Computed values

MnTeF (P3m1) / rVV10 (remark: not the ground state) / net spin moment: 1.37 μ_B/atom
Ru2N (Pnnm) / GGA-PBEsol / E_form: 0.33 eV per atom
CdY2Ag (Fm-3m) / AM05 / atomic volume: 24.1 Å3/atom
HfZrSc2Ga4Sb4 (I4mm) / GGA-PBEsol / atomic volume: 21.1 Å3/atom